HSE gives Y on Hf's site near the interface of monoclinic HfO2(001) on amorphous SiO2 (0.9 Å into the monoclinic HfO2 from interface 2, at a site bonded to 7 O) (remark: one site in one model; a metastable level; this method missed its lab check) a +1/0 transition energy with respect to the valence-band top of monoclinic HfO<sub>2</sub> of 1.54 eV, an E<sub>CBM</sub>(monoclinic HfO<sub>2</sub>) − ε(+1/0) of 4.14 eV, an ε(+1/0) − E<sub>VBM</sub>, a-SiO<sub>2</sub> of 2.15 eV, an E<sub>CBM</sub>(a-SiO<sub>2</sub>) − ε(+1/0) of 5.32 eV, a 0/-1 transition energy with respect to the valence-band top of monoclinic HfO<sub>2</sub> of 1.45 eV and an E<sub>CBM</sub>(monoclinic HfO<sub>2</sub>) − ε(0/-1) of 4.23 eV.